Calculated properties

At the RPBE//r2SCAN+rVV10 level, the reaction O-H* + O-SiH2(NEt2)* → (O)2SiH2* + HNEt2 (later ligand exchange; following O-H* + SiH2(NEt2)2 → O-SiH2(NEt2)* + HNEt2; the grafted Si is bonded to one O of the surface) on monoclinic HfO2(-111) bearing 2.3 terminal OH and 2.3 bridging OH per nm² (hydroxylated) (cell area 1.31 nm²) (remark: r2SCAN+rVV10 missed its lab check on barriers; other bonds change too) shows an activation energy of 0.61 eV and a reverse barrier from the adsorbed products of 0.35 eV.

According to rev-vdW-DF2//r2SCAN+rVV10, the reaction N2H4 → NHNH2* + H* (dissociative adsorption) on clean TiO2(110) surface of rutile (1.15 nm² supercell) (remark: r2SCAN+rVV10 missed its lab check on barriers; sensitive to the slab's thickness) has an activation barrier from the adsorbed state of 0.59 eV, an apparent activation energy (TS relative to the separated reactants) of -1.19 eV and an activation energy for the back reaction of 0.08 eV.

At the r2SCAN+rVV10 level, the ligand transfer F* + Ga(CH3)3 → CH3* + GaF(CH3)2, which hands CH3 to a top Ga atom (originally bonded to 5 F) on GaF3(01-12) at its fivefold site (2.01 nm² supercell) (remark: this method missed its lab check on barriers; no saddle was found) shows a forward activation energy, relative to the initial state (IS) of 0.00 eV.

According to RPBE//r2SCAN+rVV10, the reaction H2Se(g) → SeH* + H* (dissociative adsorption; SeH goes to the Ge adatom and H to the Ge rest atom) at an adatom and the nearest rest atom (bare Ge and bare Ge) on 2×2 adatom structure of clean Ge(111) (1.66 nm² supercell) (remark: r2SCAN+rVV10 missed its lab check on barriers) has an activation barrier from the adsorbed state of 0.04 eV, an apparent activation energy (TS relative to the separated reactants) of 0.13 eV, an activation energy for the back reaction of 0.98 eV and an overall barrier height, largest energy difference between any state and a later, higher one of 0.13 eV.

At the RPBE//r2SCAN+rVV10 level, the etch step (*N)SiF3 + HF(g) + H2O(g) → *NH + H2O(g) + SiF4(g) (HF breaking the last Si-N back bond, with H2O as the proton's relay; once the site has reacted with 2 HF) on a-Si3N4 with 4.3 NH2/nm² and 4.3 NH/nm² (at the Si atom initially coordinated to three F at 1.58, 1.58 and 1.58 Å and one N at 1.67 Å, breaking the 1.67 Å bond, 1.16 nm² supercell) (remark: r2SCAN+rVV10 missed its lab check on barriers; a proton is already shared or passed in the adsorbed state; its edge-sharing tetrahedra may be unusually reactive; one patch of a glass that a learned potential made; one site of one small amorphous model; the surface is metastable, as it has a lower form) shows an energy barrier from the adsorbed reactants to the transition state of 1.71 eV.

According to r2SCAN+rVV10, the etch step *Zn + *SH + HBr(g) → *Zn-Br + H2S(g) (HBr turning SH into H2S; once the site has reacted with 1 HBr) on zb-ZnS(110), bare (1.22 nm² supercell) (remark: not checked against measurements; a higher saddle may lie on the way; a lower path may exist; the barrier may be largely the molecule's release from another site; the saddle may be that of another motion) has an intrinsic activation energy (relative to the adsorbed reactant) of 0.92 eV, an energy of the transition state relative to the isolated reactants of 0.27 eV, a reverse barrier from the adsorbed products of 1.53 eV and an overall energy barrier, desorption included (largest energy rise from any state to any later state) of 1.02 eV.

According to rev-vdW-DF2//r2SCAN+rVV10, the reaction O-Mn(iPr-amd)* + H2O → O-Mn(OH)* + HiPr-amd (co-reactant's ligand exchange; following O-H* + Mn(iPr-amd)2 → O-Mn(iPr-amd)* + HiPr-amd; the grafted Mn is bonded to one O and one OH of the surface; iPr-amd = N,N'-diisopropylacetamidinato) on α-cristobalite SiO2(101) surface with a single-silanol density of 4.9 nm⁻² (1.63 nm² supercell) (remark: r2SCAN+rVV10 missed its lab check on barriers; a higher saddle may lie on the way; a lower path may exist; the saddle may be that of another motion) has an activation barrier from the adsorbed state of 0.66 eV, an apparent activation energy (TS relative to the separated reactants) of -0.12 eV, a reverse barrier from the adsorbed products of 0.88 eV and an overall activation energy, largest rise from any state to a later one, with desorption included of 1.58 eV.

At the r2SCAN+rVV10 level, the reaction PH2* → PH* + H* (decomposition of an adsorbed fragment; the group's H moves to a surface Si atom that is bonded to its site) at the two atoms of one dimer (Si-PH2 and bare Si) on otherwise H-covered cubic SiC(001)-2×1 (3C polytype) (1.52 nm² supercell) (remark: this method missed its lab check on barriers; the reference surface relaxed to a lower form) shows an activation energy of 1.06 eV and an activation energy for the back reaction of 1.36 eV.

According to RPBE//r2SCAN+rVV10, the etch step *ZrF3 + HF(g) → *ZrF3-F + H (on 1 F) (HF splitting its H-F bond; once the site has reacted with 3 HF) on bare (001) surface of monoclinic ZrO2 (cell area 1.07 nm²) (remark: not checked against measurements; the surface is metastable, as it has a lower form) has an energy barrier from the adsorbed reactants to the transition state of 0.92 eV and an E(TS) − E(separated reactants) of 0.54 eV.

According to rev-vdW-DF2//r2SCAN+rVV10, the reaction Zn(C2H5)2(g) + H* → ZnC2H5* + C2H6(g) (exchange with a surface group; the molecule's C atom bonds to the surface group's H atom, and the rest of the molecule stays on the surface) at a surface N atom on H-covered AlN(000-1) (one top atom in four left bare, the rest capped with H, 1.00 nm² cell) (remark: not checked against measurements) has an E_a (from the adsorbed state) of 0.99 eV, a ΔE‡ relative to separated reactants of -0.01 eV, a reverse barrier from the adsorbed products of 1.10 eV and an overall activation energy (maximum energy increase from any state to any later state, including desorption) of 0.99 eV.

According to RPBE//r2SCAN+rVV10, the reaction Cl* + H* → HCl(g) (recombinative desorption) at two top atoms that face each other across a trough (In-Cl and N-H) on otherwise clean InN(10-10) surface (1.61 nm² supercell) (remark: r2SCAN+rVV10 missed its lab check on barriers; no saddle was found) has an activation energy of 2.51 eV.

At the HSE06-D3(BJ)//r2SCAN+rVV10 level, the reaction O-H* + InMe2(dmp) → O-InMe(dmp)* + CH4 (first ligand exchange; dmp = 3-dimethylaminopropyl) on hydroxylated rutile SnO2(110) at terminal and bridging OH coverages of 4.7 and 4.7 per nm² (1.29 nm² supercell) (remark: r2SCAN+rVV10 missed its lab check on barriers; a barrierless path may exist; a higher saddle may lie on the way; other bonds change too; sensitive to the slab's thickness) shows an activation barrier from the adsorbed state of 0.29 eV, an apparent activation energy (TS relative to the separated reactants) of -0.47 eV, a reverse barrier from the adsorbed products of 1.72 eV and an overall activation energy, largest rise from any state to a later one, with desorption included of 0.29 eV.

According to ωB97M-V//r2SCAN+rVV10, the reaction O-H* + Ti(NMe2)4 → O-Ti(NMe2)3* + HNMe2 (first ligand exchange) on β-phase Ga2O3(010) surface after hydroxylation, with areal densities of 5.8 nm⁻² for terminal OH and 5.8 nm⁻² for bridging OH (1.37 nm² supercell) (remark: r2SCAN+rVV10 missed its lab check on barriers; a lower path may exist) has an activation barrier from the adsorbed state of 0.17 eV, an apparent activation energy (TS relative to the separated reactants) of -0.94 eV, a reverse barrier from the adsorbed products of 0.88 eV and an overall activation energy, largest rise from any state to a later one, with desorption included of 0.40 eV.

According to r2SCAN+rVV10, the reaction Zn(C2H5)2(g) → ZnC2H5* + C2H5* (dissociative adsorption; ZnC2H5 goes to the As atom and C2H5 to the Ga atom) at two bonded surface atoms (bare Ga and bare As) on (111)A-oriented GaAs with a clean 2×2 surface (1.66 nm² supercell) (remark: this method missed its lab check on barriers; no saddle was found; the barrier from the intact adsorbed state is unknown) has an activation energy relative to the initial point of the path of 0.00 eV.

According to rev-vdW-DF2//r2SCAN+rVV10, the ligand transfer F* + Sn(acac)2 → acac* + SnF(acac), which hands acac to a top Hf atom (originally bonded to 6 F) on amorphous HfOF2 (a-HfOF2) (1.39 nm² supercell) (remark: r2SCAN+rVV10 missed its lab check on barriers; a lower path may exist; one site of one small amorphous model) has an intrinsic activation energy (relative to the adsorbed reactant) of 0.18 eV, an energy of the transition state relative to the isolated reactants of -0.92 eV and a reverse barrier from the adsorbed products of 0.56 eV.

At the r2SCAN+rVV10 level, the reaction Si-O + HCl → Si-Cl + H-O of one molecule with one Si-O bond in Hf2Si2O5N2 in non-crystalline form (at one 1.6 Å bond picked for a low transition state and for a low product, with the attacked Si bonded to 3 O and 1 N, and the leaving O to 1 Si and 1 Hf at an angle of 137° to the bond) (remark: barely checked against measurements; a learned potential made the glass; probably about 0.2 eV too low, to judge by coupled cluster on molecules; the search is unsure in glasses with a metal; includes the molecule's move from another atom, where it may react more easily; the attacked bond doesn't fully break; a higher saddle may lie on the way) shows an E_TS − E(lowest state of the molecule beside the bond) of 0.39 eV.

According to RPBE//r2SCAN+rVV10, the reaction PH3(g) → PH2* + H* (dissociative adsorption; PH2 goes to the Si atom and H to the Ge atom) at the two atoms of one dimer (bare Si and bare Ge) on bare Si0.5Ge0.5(001)-2×1 surface, epitaxially strained to silicon (−2.0%) (2.36 nm² supercell) (remark: r2SCAN+rVV10 missed its lab check on barriers; one random arrangement of the alloy) has an activation barrier from the adsorbed state of 0.87 eV, an apparent activation energy (TS relative to the separated reactants) of 0.23 eV and an activation energy for the back reaction of 1.34 eV.

At the ωB97M-V//r2SCAN+rVV10 level, the ligand transfer F* + SiHCl(CH3)2 → Cl* + SiHF(CH3)2, which hands Cl to a top Cd atom (originally bonded to 7 F) on CdF2 (111) (1.50 nm² supercell) (remark: r2SCAN+rVV10 missed its lab check on barriers) shows an intrinsic activation energy (relative to the adsorbed reactant) of 0.27 eV, an energy of the transition state relative to the isolated reactants of -0.24 eV and a reverse barrier from the adsorbed products of 1.34 eV.

According to rev-vdW-DF2//r2SCAN+rVV10, the ligand transfer O* + PF5 → O-PF4* + F*, which hands F to a top Zn atom (originally bonded to 3 O) on clean w-ZnO(10-10) (1.34 nm² supercell) (remark: not checked against measurements) has an intrinsic activation energy (relative to the adsorbed reactant) of 0.38 eV, an energy of the transition state relative to the isolated reactants of -1.21 eV and an energy barrier for the back reaction of 0.35 eV.

According to PBE0-D3(BJ) on r2SCAN+rVV10 geometries, the reaction Si-O + NH3 → Si-NH2 + H-O of one molecule with one Si-O bond in TiSi2O6 in non-crystalline form (representative scissile bond of 1.61 Å, attacked Si center 4-fold coordinated by O, departing O 2-fold by Si with a bond angle of 134°) (remark: barely checked against measurements; a learned potential made the glass; other bonds change too; probably about 0.2 eV too low, to judge by coupled cluster on molecules; the search is unsure in glasses with a metal; includes the molecule's move from another atom, where it may react more easily; the attacked bond doesn't fully break) has an E_TS − E(lowest state of the molecule beside the bond) of 2.84 eV.

At the HSE06-D3(BJ)//r2SCAN+rVV10 with a CCSD(T) cluster correction level, the reaction GeH3SiH3(g) + H* → SiH3* + GeH4(g) (exchange with a surface group; the molecule's Si atom gives one of its own H atoms to the leaving group, and takes the surface's) at a surface Si atom on H-Si(111) surface (cell area 1.15 nm²) (remark: not checked against measurements) shows an E_a (from the adsorbed state) of 2.03 eV, a ΔE‡ relative to separated reactants of 1.73 eV, a reverse barrier from the adsorbed products of 2.20 eV and an overall activation energy (maximum energy increase from any state to any later state, including desorption) of 2.03 eV.

At the r2SCAN+rVV10 level, the etch step (*NH)2(*O)SiF + HF(g) → (*NH)(*O)SiF2 + *NH2 (HF breaking the Si-N back bond, with a neighbouring group of the surface as the proton's relay) on amorphous Si2N2O with 1.7 NH2, 3.4 OH and 3.4 NH per nm² (at a site where one Si atom starts bonded to F at 1.59, O at 1.64, N at 1.69, N at 1.71 Å, 1.18 nm² cell) (remark: this method missed its lab check on barriers; its edge-sharing tetrahedra may be unusually reactive; one patch of a glass that a learned potential made; one site of one small amorphous model; the surface is metastable, as it has a lower form) shows an intrinsic activation energy (relative to the adsorbed reactant) of 1.24 eV, an energy of the transition state relative to the isolated reactants of 0.26 eV, an energy barrier for the back reaction of 1.61 eV and a maximum energy climb along the reaction path, from any state to a later one of 1.24 eV.

At the RPBE//r2SCAN+rVV10 level, the etch step *ReF4 + *F → ReF5(g) (the Re is an adatom, and takes F from the terrace) on Re(0001) with 8.6×10¹⁴ cm⁻² F adsorbed on the terrace (1.05 nm² supercell) (remark: not checked against measurements; the reference surface relaxed to a lower form; the surface rearranged as it relaxed) shows an activation energy of 0.55 eV and a reverse barrier from the adsorbed products of 0.46 eV.

At the HSE06-D3(BJ)//r2SCAN+rVV10 with a CCSD(T) cluster correction level, the reaction NH2* → NH* + H* (decomposition of an adsorbed fragment; the group's H moves to a surface C atom that is two bonds from its site) at two neighbouring top atoms (C-NH2 and bare C) on otherwise H-covered diamond(111) (cell area 0.88 nm²) (remark: r2SCAN+rVV10 missed its lab check on barriers) shows an activation energy of 1.50 eV and a backward energy barrier of 1.52 eV.